DFT results

AgRu(SO₄)₂ [C2/m, No. 12] (temperature: 300 K) was studied in r2SCAN, where its upper cut-off frequency enclosing 50% of the integrated spectral thermal conductivity κ(ω) for 100 nm grains equals 125 1/cm and its upper cut-off frequency enclosing 90% of the integrated spectral thermal conductivity κ(ω) for 100 nm grains equals 382 1/cm.
Within r2SCAN, LaCu₂ [P6/mmm, No. 191] is found to have a vibrational free energy at 50 K of 20 meV/atom, a vibrational free energy at 100 K of 14 meV/atom, a vibrational free energy at 200 K of -13 meV/atom, a vibrational free energy at 298 K of -52 meV/atom, a vibrational free energy at 600 K of -215 meV/atom and a vibrational free energy at 1000 K of -491 meV/atom.
Within r²SCAN+U, Ba₃MnTa₂O₉ [P3̄m1, No. 164] (temperature: 300 K) is found to have a frequency ω at which the normalized cumulative κL reaches 50% of 70 1/cm and a frequency ω at which the normalized cumulative κL reaches 90% of 306 1/cm.
Within r2SCAN, Sr₃CuIrO₆ [C2/c, No. 15] (temperature: 600 K) is found to have a phonon thermal conductivity (κph) of 2.5 W/m·K, a lattice thermal conductivity without isotope scattering of 2.5 W/m·K, a κL at 100 nm grain size of 2.1 W/m·K, a lattice thermal diffusivity of 0.88 mm²/s, a heat capacity at constant volume (Cv) of 2.85 MJ/(m³ K) and a heat-capacity-weighted anharmonic phonon linewidth as a percentage of frequency of 4.2.